Calculated properties

In2 S5 Sb6 Se6 Te1, nanosheet | HSEsol (remark: doubtful: it includes the strain energy of another functional's geometry) | enthalpy of mixing from the two-dimensional end members InSb₃Se₃Te₃ and InSb₃Se₃S₃ of the same structure type 18.52 meV/atom
In1 S2 Sb3 Se3 Te1, nanosheet | LAK (remark: doubtful: it includes the strain energy of another functional's geometry) | enthalpy of mixing from the two-dimensional end members InSb₃Se₃Te₃ and InSb₃Se₃S₃ of the same structure type 33.29 meV/atom